Relaxed structures from a DFT study of Se on O's site in HfZrO4 (P-1)

They can include metastable forms and reference structures, such as a clean host or a free molecule. Learned potentials proposed many of the starting structures, and made any amorphous part.

A periodic cell (Hf12O47SeZr12, charge +5, net moment 1 μB), relaxed in HSE06 with forces of up to 0.15 eV/Å left:
72
Lattice="-6.0065 5.1987 -5.2178 -6.0416 -5.2094 -5.2139 -3.3502 0.0228 10.493" pbc="T T T"
O -8.52 -0.727 -7.191
Zr -10.295 0.134 -6.596
Hf -7.481 -2.34 -6.287
Hf -7.414 2.802 -6.277
O -9.102 1.718 -6.061
O -6.37 -3.84 -5.173
O -10.944 -1.251 -5.25
O -11.399 1.26 -5.068
O -6.252 1.318 -5.071
O -8.187 -1.635 -4.455
O -8.086 3.479 -4.399
Hf -4.888 -2.566 -4.177
Hf -9.85 -2.813 -4.079
Hf -9.822 2.435 -4.111
Hf -4.763 2.356 -4.064
Zr -12.022 -0.133 -3.652
Zr -7.004 -0.138 -3.654
O -8.695 0.907 -3.358
O -5.419 -1.278 -2.69
O -5.248 3.892 -2.707
O -5.512 -3.862 -2.607
O -10.597 -1.351 -2.622
O -5.846 1.384 -2.452
O -10.986 1.351 -2.429
O -7.699 -0.894 -1.776
O -2.509 -0.811 -1.784
O -7.566 4.342 -1.781
Zr -9.353 0.23 -1.466
Zr -4.253 0.233 -1.481
O -12.742 -0.693 -1.335
Hf -6.457 -2.362 -1.056
Hf -6.459 2.801 -1.014
O -8.123 -3.531 -0.751
O -3.137 1.824 -0.826
O -8.184 1.769 -0.734
O -4.894 -1.26 -0.097
O -9.954 -1.316 -0.011
Se -12.882 -0.029 0.247
O -10.458 1.238 0.187
O -5.373 1.275 0.176
O -7.165 -1.763 0.839
O -12.315 -1.672 0.891
O -7.164 3.498 0.97
Hf -8.858 -2.868 1.088
Hf -8.866 2.443 1.145
Zr -0.898 -0.201 1.538
Zr -6.024 -0.217 1.556
Zr -10.659 -0.23 1.704
O -2.555 0.933 1.84
O -7.79 0.814 1.861
O -7.793 -4.367 1.961
O -4.434 -1.345 2.537
O -9.619 3.892 2.544
O -9.406 -1.421 2.647
O -10.241 -3.796 2.688
O -4.883 1.313 2.755
O -9.994 1.368 2.82
Zr -8.884 -4.925 3.627
O -6.71 -0.861 3.56
Zr -3.294 0.181 3.717
Zr -8.353 0.299 3.84
Hf -5.512 -2.371 4.174
Hf -5.428 2.676 4.191
O -7.256 1.851 4.476
O -7.302 -3.599 4.561
O -4.034 -1.283 5.161
O -9.196 -1.176 5.197
O -9.148 4.009 5.173
O -4.444 1.25 5.338
O -6.346 -1.898 6.161
Zr -5.243 -0.234 6.749
O -6.937 0.845 7.014

A periodic cell (Hf12O47SeZr12, charge +4), relaxed in HSE06 with forces of up to 0.25 eV/Å left:
72
Lattice="-6.0065 5.1987 -5.2178 -6.0416 -5.2094 -5.2139 -3.3502 0.0228 10.493" pbc="T T T"
O -8.628 -0.787 -7.185
Zr -10.397 0.059 -6.609
Hf -7.508 -2.394 -6.388
O -9.04 1.719 -6.195
O -10.976 -1.312 -5.271
O -6.431 -3.941 -5.183
O -11.345 1.256 -5.087
O -6.165 1.286 -5.042
O -8.182 -1.697 -4.502
O -8.093 3.478 -4.52
Hf -5.075 -2.71 -4.29
Hf -9.845 -2.855 -4.083
Hf -9.84 2.441 -4.128
Zr -7.019 -0.186 -3.713
Zr -12.061 -0.229 -3.622
O -8.671 0.927 -3.433
O -5.456 -1.31 -2.764
O -10.491 -1.355 -2.694
O -5.297 3.86 -2.673
O -5.705 -3.929 -2.582
O -5.84 1.352 -2.468
O -10.957 1.337 -2.426
O -2.73 -1.16 -1.936
O -7.663 4.258 -1.852
O -12.824 -0.935 -1.788
O -7.715 -0.912 -1.848
Zr -9.369 0.215 -1.502
Zr -4.375 0.261 -1.506
Zr -14.477 0.224 -1.438
Hf -6.491 -2.387 -1.1
Hf -6.527 2.785 -1.039
O -3.102 1.68 -0.804
O -8.109 -3.574 -0.747
O -8.211 1.699 -0.723
O -9.968 -1.285 -0.098
O -4.902 -1.281 -0.14
O -5.392 1.264 0.148
O -10.51 1.272 0.244
O -7.207 -1.699 0.748
O -12.313 -1.618 0.83
O -7.264 3.544 0.81
Hf -8.848 -2.839 1.099
Hf -8.888 2.383 1.179
Zr -10.929 -0.311 1.525
Zr -0.924 -0.251 1.531
Zr -6.01 -0.238 1.543
O -2.577 0.9 1.846
O -7.654 0.899 1.886
O -7.686 -4.227 1.987
O -9.567 -1.414 2.51
O -4.43 -1.363 2.511
Se -12.311 2.536 2.458
O -9.599 3.875 2.612
O -10.092 -3.894 2.761
O -9.877 1.253 2.848
O -4.901 1.322 2.767
O -6.779 -1.028 3.423
Zr -3.337 0.199 3.714
Zr -8.347 0.216 3.777
Hf -5.538 2.833 4.15
Hf -5.562 -2.444 4.189
Hf -10.44 2.743 4.302
O -7.202 1.697 4.548
O -7.241 -3.641 4.803
O -9.268 -1.236 5.075
O -4.08 -1.276 5.168
O -9.041 3.962 5.224
O -4.411 1.299 5.357
O -6.457 -1.612 6.082
Hf -7.93 2.423 6.423
Zr -5.041 -0.073 6.744
O -6.779 0.93 7.165

A periodic cell (Hf12O47SeZr12, charge +3, net moment 1 μB), relaxed in HSE06 with forces of up to 0.15 eV/Å left:
72
Lattice="-6.0065 5.1987 -5.2178 -6.0416 -5.2094 -5.2139 -3.3502 0.0228 10.493" pbc="T T T"
O -8.512 -0.756 -7.128
Zr -10.298 0.141 -6.601
Hf -7.424 -2.39 -6.309
Hf -7.425 2.801 -6.298
O -9.129 1.712 -6.058
O -10.917 -1.26 -5.263
O -6.331 -3.885 -5.141
O -6.269 1.26 -5.083
O -11.413 1.259 -5.049
O -8.134 -1.689 -4.439
O -8.136 3.47 -4.396
Hf -9.836 -2.81 -4.086
Hf -4.858 -2.591 -4.148
Hf -4.769 2.347 -4.095
Hf -9.852 2.414 -4.099
Zr -6.997 -0.167 -3.664
Zr -12.043 -0.196 -3.602
O -8.685 0.894 -3.378
O -5.401 -1.271 -2.69
O -5.277 3.895 -2.72
O -10.485 -1.341 -2.646
O -5.591 -3.829 -2.537
O -5.841 1.383 -2.471
O -10.964 1.361 -2.406
O -7.678 -0.879 -1.768
O -2.531 -0.828 -1.778
O -7.593 4.356 -1.801
O -12.823 -0.906 -1.717
Zr -14.668 0.157 -1.52
Zr -9.345 0.243 -1.464
Zr -4.253 0.24 -1.485
Hf -6.46 -2.371 -1.044
Hf -6.457 2.827 -1.049
O -8.15 -3.501 -0.754
O -8.154 1.768 -0.763
O -3.107 1.806 -0.824
O -4.904 -1.26 -0.089
O -9.987 -1.278 -0.025
O -10.383 1.293 0.196
O -5.365 1.279 0.164
Se -13.009 0.132 0.525
O -7.191 -1.735 0.845
O -12.365 -1.652 0.931
O -7.171 3.511 0.853
Hf -8.887 -2.87 1.123
Hf -8.86 2.449 1.139
Zr -0.916 -0.222 1.505
Zr -6.024 -0.212 1.56
Zr -10.734 -0.205 1.656
O -2.578 0.916 1.828
O -7.768 -4.333 1.921
O -7.761 0.859 1.875
O -4.443 -1.331 2.538
O -9.606 3.874 2.541
O -9.445 -1.415 2.623
O -10.144 -3.853 2.747
O -10.007 1.355 2.811
O -4.906 1.355 2.765
O -6.719 -0.865 3.537
Zr -3.319 0.228 3.725
Zr -8.379 0.279 3.826
Hf -5.505 -2.354 4.198
Hf -5.502 2.793 4.162
O -7.253 1.778 4.521
O -7.262 -3.499 4.558
O -9.245 3.888 5.147
O -9.162 -1.22 5.189
O -4.017 -1.238 5.161
O -4.467 1.296 5.364
O -6.324 -1.839 6.181
Zr -5.188 -0.189 6.786
O -6.904 0.88 7.056

A periodic cell (Hf12O47SeZr12, charge +2), relaxed in HSE06 with forces of up to 0.32 eV/Å left:
72
Lattice="-6.0065 5.1987 -5.2178 -6.0416 -5.2094 -5.2139 -3.3502 0.0228 10.493" pbc="T T T"
O -8.509 -0.748 -7.094
Zr -10.301 0.156 -6.622
Hf -7.416 -2.394 -6.31
Hf -7.409 2.795 -6.297
O -9.135 1.731 -6.071
O -10.911 -1.256 -5.273
O -6.359 -3.885 -5.129
O -6.268 1.265 -5.085
O -11.405 1.266 -5.045
O -8.127 -1.693 -4.427
O -8.135 3.471 -4.4
Hf -9.833 -2.803 -4.082
Hf -4.868 -2.616 -4.126
Hf -9.853 2.416 -4.101
Hf -4.715 2.368 -4.089
Zr -6.985 -0.161 -3.669
Zr -12.044 -0.223 -3.613
O -8.684 0.898 -3.386
O -10.472 -1.331 -2.65
O -5.4 -1.267 -2.678
O -5.291 3.902 -2.71
O -5.661 -3.813 -2.496
O -5.83 1.386 -2.474
O -10.972 1.361 -2.395
O -12.869 -1.021 -1.845
O -7.678 -0.876 -1.772
O -2.522 -0.827 -1.76
O -7.612 4.35 -1.819
Zr -14.616 0.128 -1.521
Zr -9.349 0.246 -1.469
Zr -4.249 0.239 -1.482
Hf -6.456 2.838 -1.069
Hf -6.467 -2.364 -1.036
O -8.142 1.755 -0.773
O -3.108 1.812 -0.826
O -8.151 -3.5 -0.745
O -4.907 -1.255 -0.08
O -9.983 -1.275 -0.038
O -10.364 1.304 0.197
O -5.364 1.287 0.169
Se -13.008 0.282 0.533
O -7.195 3.537 0.786
O -7.203 -1.72 0.854
O -12.315 -1.752 1.001
Hf -8.894 -2.874 1.137
Hf -8.855 2.441 1.135
Zr -0.91 -0.217 1.499
Zr -10.784 -0.233 1.622
Zr -6.024 -0.202 1.569
O -2.592 0.913 1.826
O -7.745 -4.316 1.923
O -7.742 0.886 1.886
O -4.446 -1.33 2.541
O -9.607 3.859 2.541
O -9.457 -1.415 2.615
O -10.123 -3.864 2.759
O -10.02 1.339 2.804
O -4.909 1.366 2.78
O -6.723 -0.856 3.532
Zr -3.324 0.238 3.729
Zr -8.407 0.272 3.822
Hf -5.512 -2.342 4.205
Hf -5.538 2.813 4.192
O -7.324 -3.401 4.543
O -7.257 1.75 4.533
O -9.168 -1.219 5.192
O -4.016 -1.237 5.159
O -9.228 3.886 5.152
O -4.457 1.284 5.377
O -6.322 -1.827 6.19
Zr -5.184 -0.193 6.797
O -6.913 0.844 7.068

A periodic cell (Hf12O47SeZr12, charge +1, net moment 1 μB), relaxed in HSE06 with forces of up to 0.16 eV/Å left:
72
Lattice="-6.0065 5.1987 -5.2178 -6.0416 -5.2094 -5.2139 -3.3502 0.0228 10.493" pbc="T T T"
O -8.504 -0.786 -7.068
Zr -10.287 0.179 -6.648
Hf -7.416 -2.406 -6.328
Hf -7.367 2.805 -6.301
O -9.112 1.732 -6.071
O -10.91 -1.257 -5.286
O -6.398 -3.865 -5.115
O -11.393 1.257 -5.053
O -6.246 1.296 -5.088
O -8.121 -1.707 -4.412
O -8.119 3.477 -4.405
Hf -4.894 -2.578 -4.174
Hf -9.827 -2.811 -4.09
Hf -9.85 2.421 -4.116
Zr -6.981 -0.142 -3.679
Zr -12.035 -0.23 -3.619
O -8.681 0.903 -3.399
O -10.455 -1.342 -2.664
O -5.407 -1.266 -2.694
O -5.297 3.864 -2.695
O -5.748 -3.797 -2.47
O -5.816 1.379 -2.478
O -10.973 1.359 -2.431
O -7.667 -0.851 -1.766
O -2.523 -0.852 -1.778
O -7.606 4.346 -1.792
O -12.765 -0.887 -1.715
Zr -9.363 0.243 -1.483
Zr -4.248 0.222 -1.501
Zr -14.514 0.203 -1.432
Hf -6.45 2.819 -1.058
Hf -6.486 -2.372 -1.047
O -8.168 -3.497 -0.764
O -8.168 1.764 -0.786
O -3.113 1.797 -0.841
O -9.929 -1.293 -0.057
O -4.907 -1.26 -0.096
O -10.428 1.254 0.163
O -5.365 1.277 0.156
O -7.169 3.464 0.849
O -7.179 -1.768 0.884
Se -13.143 0.366 0.946
O -12.136 -1.964 0.994
Hf -8.887 -2.904 1.144
Hf -8.898 2.427 1.121
Zr -0.897 -0.208 1.514
Zr -10.813 -0.298 1.579
Zr -6.028 -0.201 1.561
O -7.776 0.846 1.833
O -2.606 0.885 1.817
O -7.77 -4.404 1.865
O -4.455 -1.342 2.53
O -9.454 -1.43 2.609
O -9.574 3.847 2.558
O -10.103 -3.887 2.764
O -10.039 1.324 2.776
O -4.906 1.36 2.764
O -6.687 -0.762 3.532
Zr -3.34 0.209 3.727
Zr -8.422 0.281 3.787
Hf -5.597 -2.374 4.181
Hf -5.522 2.802 4.206
O -7.455 -3.239 4.315
O -7.293 1.807 4.462
O -4.026 -1.28 5.159
O -9.207 -1.171 5.166
O -9.195 3.925 5.16
O -4.429 1.23 5.359
O -6.343 -1.817 6.144
Hf -7.993 2.398 6.388
Zr -5.145 -0.22 6.8
O -6.919 0.79 7.035

A periodic cell (Hf12O47SeZr12), relaxed in HSE06 with forces of up to 0.28 eV/Å left:
72
Lattice="-6.0065 5.1987 -5.2178 -6.0416 -5.2094 -5.2139 -3.3502 0.0228 10.493" pbc="T T T"
O -8.486 -0.817 -7.022
Zr -10.268 0.17 -6.665
Hf -7.398 -2.408 -6.326
Hf -7.352 2.822 -6.288
O -9.092 1.727 -6.049
O -10.911 -1.271 -5.276
O -6.385 -3.854 -5.113
O -6.232 1.316 -5.077
O -11.388 1.256 -5.049
O -8.108 -1.719 -4.392
O -8.106 3.491 -4.401
Hf -9.812 -2.817 -4.089
Hf -9.835 2.42 -4.123
Zr -6.972 -0.14 -3.676
Zr -12.034 -0.23 -3.629
O -8.672 0.904 -3.393
O -10.449 -1.344 -2.667
O -5.394 -1.285 -2.705
O -5.367 3.765 -2.632
O -5.821 1.328 -2.462
O -5.832 -3.809 -2.434
O -10.966 1.358 -2.444
O -2.529 -0.874 -1.8
O -7.66 -0.848 -1.759
O -7.62 4.342 -1.761
O -12.725 -0.834 -1.673
Zr -9.372 0.241 -1.48
Zr -4.244 0.217 -1.504
Zr -14.461 0.257 -1.398
Hf -6.49 -2.379 -1.047
Hf -6.453 2.8 -1.043
O -8.183 -3.48 -0.759
O -8.185 1.759 -0.783
O -3.097 1.778 -0.83
O -9.921 -1.292 -0.062
O -4.905 -1.264 -0.1
O -10.455 1.251 0.154
O -5.358 1.271 0.156
O -7.17 -1.778 0.902
O -7.167 3.442 0.877
O -12.096 -1.998 0.976
Hf -8.921 2.424 1.121
Hf -8.885 -2.895 1.157
Se -13.185 0.439 1.214
Zr -0.85 -0.195 1.547
Zr -10.868 -0.31 1.565
Zr -6.029 -0.196 1.558
O -7.783 -4.435 1.836
O -7.78 0.847 1.817
O -2.596 0.875 1.823
O -4.459 -1.343 2.525
O -9.465 -1.415 2.598
O -9.569 3.853 2.563
O -10.096 -3.883 2.766
O -10.042 1.335 2.777
O -4.899 1.365 2.757
O -6.67 -0.712 3.522
Zr -3.333 0.205 3.728
Zr -8.431 0.293 3.769
O -7.497 -3.158 4.186
Hf -5.63 -2.37 4.157
Hf -5.517 2.804 4.208
O -7.305 1.836 4.443
O -9.22 -1.141 5.146
O -4.021 -1.287 5.158
O -9.171 3.949 5.17
O -4.421 1.224 5.356
O -6.353 -1.751 6.081
Hf -8.212 -2.534 6.279
Hf -7.974 2.417 6.392
Zr -5.125 -0.214 6.797
O -6.909 0.808 7.043

A periodic cell (Hf12O47SeZr12, charge -1, net moment 1 μB), relaxed in HSE06 with forces of up to 0.19 eV/Å left:
72
Lattice="-6.0065 5.1987 -5.2178 -6.0416 -5.2094 -5.2139 -3.3502 0.0228 10.493" pbc="T T T"
O -8.593 -0.95 -7.116
Zr -10.256 0.222 -6.723
Hf -7.435 -2.417 -6.361
Hf -7.372 2.756 -6.275
O -8.905 1.485 -5.683
O -10.939 -1.282 -5.285
O -6.365 -3.932 -5.15
O -11.41 1.288 -5.092
O -6.192 1.287 -5.025
O -8.146 -1.696 -4.411
O -8.117 3.499 -4.407
Hf -4.935 -2.666 -4.262
Hf -9.836 -2.818 -4.082
Hf -9.824 2.361 -4.076
Zr -12.043 -0.222 -3.663
Zr -6.994 -0.154 -3.685
O -8.61 0.965 -3.221
O -5.416 -1.271 -2.764
O -10.481 -1.334 -2.683
O -5.346 3.852 -2.706
O -5.857 -3.84 -2.554
O -10.976 1.346 -2.442
O -5.82 1.362 -2.449
O -12.811 -0.911 -1.786
O -7.686 -0.907 -1.791
O -7.654 4.299 -1.791
O -2.514 -0.813 -1.745
Zr -14.535 0.195 -1.479
Zr -4.242 0.243 -1.495
Zr -9.359 0.224 -1.438
Hf -6.476 -2.396 -1.104
Hf -6.454 2.821 -1.047
O -8.176 -3.528 -0.774
O -8.124 1.702 -0.704
O -3.076 1.74 -0.743
O -10.007 -1.348 -0.09
O -4.881 -1.303 -0.131
O -10.393 1.191 0.145
O -5.349 1.264 0.143
O -7.233 -1.722 0.744
O -12.376 -1.659 0.785
O -7.218 3.507 0.837
Hf -8.919 -2.861 1.109
Hf -8.889 2.357 1.175
Zr -6.008 -0.26 1.493
Zr -0.897 -0.224 1.524
Zr -11.057 -0.33 1.564
O -2.607 0.889 1.848
O -7.738 -4.314 1.875
O -7.624 0.899 1.858
Se -12.228 1.869 2.155
O -9.544 -1.397 2.524
O -4.433 -1.335 2.542
O -9.574 3.866 2.54
O -10.079 -3.869 2.756
O -4.911 1.34 2.767
O -9.788 1.294 2.884
O -6.803 -1.044 3.241
Zr -3.356 0.197 3.734
Zr -8.34 0.195 3.793
Hf -5.626 -2.368 4.192
Hf -5.555 2.823 4.158
O -7.332 -3.503 4.529
O -7.21 1.687 4.525
O -9.287 -1.221 5.089
O -4.072 -1.335 5.175
O -9.128 3.951 5.16
O -4.454 1.231 5.379
O -6.652 -1.223 5.726
Hf -8.025 2.42 6.395
Zr -5.201 -0.241 6.787
O -6.797 1.027 7.193

A periodic cell (Hf12O47SeZr12, charge -2), relaxed in HSE06 with forces of up to 0.20 eV/Å left:
72
Lattice="-6.0065 5.1987 -5.2178 -6.0416 -5.2094 -5.2139 -3.3502 0.0228 10.493" pbc="T T T"
O -8.616 -0.929 -7.136
Zr -10.28 0.239 -6.797
Hf -7.431 -2.406 -6.369
Hf -7.366 2.765 -6.263
O -8.926 1.504 -5.707
O -10.945 -1.26 -5.29
O -6.446 -3.927 -5.196
O -11.404 1.299 -5.087
O -6.197 1.261 -5.025
O -8.157 -1.688 -4.42
O -8.088 3.493 -4.392
Hf -4.931 -2.759 -4.255
Hf -9.829 -2.818 -4.092
Hf -9.798 2.362 -4.077
Zr -12.04 -0.21 -3.667
Zr -6.974 -0.185 -3.683
O -8.606 0.947 -3.234
O -5.413 -1.29 -2.756
O -10.48 -1.337 -2.69
O -5.347 3.797 -2.67
O -5.937 -3.813 -2.494
O -10.968 1.349 -2.445
O -5.829 1.339 -2.445
O -12.785 -0.889 -1.754
O -7.689 -0.904 -1.784
O -7.634 4.311 -1.773
O -2.499 -0.793 -1.719
Zr -4.241 0.238 -1.496
Zr -14.522 0.201 -1.442
Zr -9.363 0.224 -1.444
Hf -6.475 -2.381 -1.08
Hf -6.451 2.819 -1.039
O -8.187 -3.51 -0.764
O -3.105 1.774 -0.772
O -8.136 1.709 -0.709
O -10.017 -1.342 -0.097
O -4.876 -1.292 -0.114
O -10.405 1.198 0.137
O -5.353 1.266 0.144
O -12.353 -1.74 0.796
O -7.24 -1.717 0.769
O -7.206 3.493 0.861
Hf -8.933 -2.864 1.116
Hf -8.892 2.362 1.18
Zr -11.109 -0.317 1.547
Zr -6.006 -0.253 1.501
Zr -0.814 -0.201 1.521
O -7.633 0.893 1.847
O -2.599 0.897 1.839
O -7.742 -4.321 1.871
Se -12.184 1.903 2.162
O -9.572 -1.383 2.516
O -4.428 -1.335 2.549
O -9.551 3.878 2.553
O -10.081 -3.858 2.744
O -4.91 1.337 2.759
O -9.78 1.306 2.886
O -6.793 -1.016 3.248
Zr -3.329 0.2 3.719
Zr -8.36 0.179 3.793
Hf -5.622 -2.35 4.196
Hf -5.556 2.806 4.157
O -7.352 -3.435 4.462
O -7.221 1.674 4.51
O -9.282 -1.242 5.093
O -4.048 -1.333 5.179
O -9.107 3.907 5.158
O -4.453 1.22 5.369
O -6.631 -1.23 5.73
Hf -8.029 2.396 6.394
Zr -5.191 -0.255 6.795
O -6.809 0.997 7.187

A periodic cell (Hf12O47SeZr12, charge +6), relaxed in DD-RSH-CAM with forces of up to 0.16 eV/Å left:
72
Lattice="-6.0065 5.1987 -5.2178 -6.0416 -5.2094 -5.2139 -3.3502 0.0228 10.493" pbc="T T T"
O -8.638 -0.784 -7.219
Zr -10.384 -0.012 -6.588
Hf -7.51 -2.384 -6.391
O -9.07 1.755 -6.175
Hf -7.044 2.872 -6.028
O -10.987 -1.344 -5.258
O -6.411 -3.936 -5.191
O -6.189 1.272 -5.157
O -11.318 1.248 -5.079
O -8.2 -1.663 -4.547
O -8.104 3.549 -4.498
Hf -5.045 -2.761 -4.31
Hf -9.837 -2.849 -4.093
Hf -9.859 2.437 -4.092
Zr -7.01 -0.215 -3.705
Zr -12.054 -0.226 -3.628
O -8.612 0.951 -3.434
O -10.484 -1.354 -2.708
O -5.371 -1.384 -2.747
O -5.642 -3.962 -2.583
O -5.303 3.818 -2.641
O -10.904 1.34 -2.459
O -5.795 1.307 -2.504
O -2.635 -1.259 -1.932
O -7.676 -0.946 -1.885
O -7.678 4.249 -1.854
O -12.805 -0.936 -1.8
Zr -14.443 0.235 -1.473
Zr -9.344 0.185 -1.527
Zr -4.362 0.234 -1.497
Hf -6.477 -2.406 -1.071
Hf -6.503 2.768 -1.07
O -3.097 1.664 -0.807
O -8.086 -3.584 -0.698
O -8.164 1.673 -0.731
O -9.979 -1.328 -0.119
O -4.908 -1.28 -0.116
O -10.455 1.206 0.119
O -5.405 1.241 0.147
O -12.311 -1.671 0.818
O -7.223 -1.643 0.759
O -7.259 3.554 0.77
Hf -8.896 2.481 1.048
Hf -8.85 -2.819 1.102
Zr -10.984 -0.35 1.431
Zr -6.034 -0.213 1.54
Zr -0.899 -0.203 1.601
O -2.542 0.959 1.898
O -7.644 -4.185 2.004
O -7.976 0.917 2.004
O -9.604 -1.303 2.527
O -4.495 -1.339 2.492
O -10.769 1.74 2.54
Se -12.334 2.462 2.623
O -10.057 -3.846 2.733
O -4.928 1.315 2.742
O -9.544 3.924 2.656
O -6.752 -0.994 3.506
Zr -3.326 0.221 3.707
Zr -8.282 0.137 3.831
Hf -5.54 2.809 4.123
Hf -5.527 -2.499 4.188
O -7.191 1.659 4.575
O -7.21 -3.637 4.792
O -9.238 -1.272 5.111
O -4.061 -1.287 5.142
O -4.39 1.278 5.342
O -8.986 4.005 5.306
O -6.266 -1.787 6.216
Hf -7.899 2.373 6.43
Zr -5.003 -0.066 6.741
O -6.757 0.854 7.169

A periodic cell (Hf12O47SeZr12, charge +5, net moment 1 μB), relaxed in DD-RSH-CAM:
72
Lattice="-6.0065 5.1987 -5.2178 -6.0416 -5.2094 -5.2139 -3.3502 0.0228 10.493" pbc="T T T"
O -8.533 -0.736 -7.206
Zr -10.292 0.132 -6.592
Hf -7.484 -2.338 -6.286
Hf -7.411 2.803 -6.275
O -9.086 1.698 -6.039
O -10.952 -1.252 -5.258
O -6.363 -3.834 -5.177
O -11.388 1.261 -5.062
O -6.243 1.317 -5.066
O -8.203 -1.612 -4.476
O -8.1 3.497 -4.42
Hf -4.896 -2.56 -4.181
Hf -9.846 -2.814 -4.076
Hf -4.759 2.349 -4.063
Hf -9.819 2.436 -4.108
Zr -12.026 -0.128 -3.658
Zr -7.01 -0.138 -3.655
O -8.678 0.932 -3.332
O -5.437 -1.277 -2.697
O -5.265 3.889 -2.71
O -5.495 -3.866 -2.604
O -10.623 -1.35 -2.628
O -10.977 1.345 -2.422
O -5.83 1.377 -2.445
O -7.721 -0.912 -1.799
O -2.526 -0.84 -1.809
O -7.584 4.318 -1.806
Zr -9.353 0.235 -1.463
Zr -4.247 0.231 -1.48
O -12.756 -0.7 -1.326
Hf -6.464 -2.357 -1.057
Hf -6.458 2.8 -1.02
O -3.12 1.802 -0.803
O -8.108 -3.55 -0.728
O -8.167 1.749 -0.714
O -4.906 -1.263 -0.104
O -9.969 -1.316 -0.012
Se -12.874 -0.04 0.244
O -10.439 1.245 0.196
O -5.36 1.278 0.183
O -7.18 -1.736 0.815
O -12.325 -1.676 0.878
O -7.177 3.525 0.942
Hf -8.855 -2.861 1.089
Hf -8.861 2.444 1.145
Zr -0.901 -0.208 1.535
Zr -6.025 -0.215 1.557
Zr -10.662 -0.227 1.705
O -7.761 0.846 1.886
O -2.534 0.951 1.862
O -7.782 -4.346 1.983
O -4.445 -1.344 2.532
O -9.626 3.899 2.54
O -9.42 -1.417 2.642
O -10.229 -3.801 2.694
O -4.862 1.308 2.763
O -9.985 1.364 2.822
O -6.726 -0.881 3.53
Zr -8.881 -4.927 3.628
Zr -3.286 0.181 3.718
Zr -8.351 0.295 3.832
Hf -5.518 -2.369 4.171
Hf -5.428 2.668 4.194
O -7.241 1.819 4.498
O -7.293 -3.623 4.587
O -4.045 -1.284 5.153
O -9.207 -1.178 5.191
O -9.159 4.013 5.168
O -4.432 1.256 5.342
O -6.368 -1.86 6.125
Zr -5.245 -0.232 6.751
O -6.921 0.862 7.044

A periodic cell (Hf12O47SeZr12, charge +4), relaxed in DD-RSH-CAM with forces of up to 0.11 eV/Å left:
72
Lattice="-6.0065 5.1987 -5.2178 -6.0416 -5.2094 -5.2139 -3.3502 0.0228 10.493" pbc="T T T"
O -8.638 -0.795 -7.198
Zr -10.397 0.055 -6.609
Hf -7.506 -2.394 -6.388
O -9.041 1.72 -6.195
O -10.989 -1.313 -5.277
O -6.42 -3.938 -5.18
O -11.327 1.256 -5.08
O -6.166 1.289 -5.04
O -8.193 -1.675 -4.525
O -8.102 3.492 -4.539
Hf -5.072 -2.711 -4.284
Hf -9.839 -2.852 -4.082
Hf -9.834 2.445 -4.126
Zr -7.024 -0.185 -3.713
Zr -12.067 -0.228 -3.624
O -8.655 0.948 -3.412
O -5.476 -1.311 -2.769
O -10.508 -1.351 -2.703
O -5.31 3.863 -2.676
O -5.703 -3.936 -2.578
O -5.824 1.349 -2.461
O -10.943 1.333 -2.414
O -2.74 -1.168 -1.951
O -7.735 -0.933 -1.873
O -7.683 4.233 -1.875
O -12.837 -0.95 -1.806
Zr -9.366 0.214 -1.501
Zr -4.37 0.264 -1.506
Zr -14.474 0.22 -1.44
Hf -6.499 -2.386 -1.099
Hf -6.53 2.783 -1.04
O -3.091 1.672 -0.789
O -8.097 -3.593 -0.725
O -8.195 1.673 -0.7
O -9.984 -1.284 -0.104
O -4.915 -1.283 -0.148
O -5.375 1.261 0.155
O -10.498 1.272 0.251
O -7.219 -1.677 0.732
O -12.32 -1.614 0.817
O -7.275 3.561 0.791
Hf -8.844 -2.838 1.101
Hf -8.881 2.383 1.181
Zr -10.932 -0.319 1.522
Zr -0.929 -0.254 1.531
Zr -6.013 -0.236 1.543
O -7.634 0.919 1.912
O -2.56 0.919 1.865
O -7.672 -4.209 2.006
O -9.582 -1.415 2.504
O -4.445 -1.359 2.499
Se -12.315 2.538 2.468
O -9.613 3.88 2.605
O -10.077 -3.9 2.762
O -4.882 1.321 2.774
O -9.857 1.253 2.851
O -6.785 -1.035 3.414
Zr -3.33 0.199 3.714
Zr -8.34 0.219 3.781
Hf -5.544 2.831 4.148
Hf -5.568 -2.447 4.187
Hf -10.441 2.742 4.299
O -7.192 1.679 4.567
O -7.245 -3.639 4.804
O -9.267 -1.241 5.075
O -4.094 -1.277 5.161
O -9.05 3.963 5.22
O -4.397 1.299 5.363
O -6.448 -1.62 6.091
Hf -7.933 2.423 6.419
Zr -5.041 -0.064 6.741
O -6.768 0.944 7.18
